DFT results

HSE gives V_As+H near the interface of Al2O3 and In-terminated InAs(001) (2.0 Å into InAs from interface 1 (cation-terminated top (001) face of InAs, in contact with Al2O3)) (remark: one site in one model; one charge is only metastable; includes a wider rearrangement of the stack; its depth differs with its charge; this method missed its lab check) a thermodynamic charge-state transition energy (+2/+1) from the valence band top of InAs of 0.80 eV and a thermodynamic charge-state transition energy (0/-1) from the valence band top of InAs of 1.21 eV.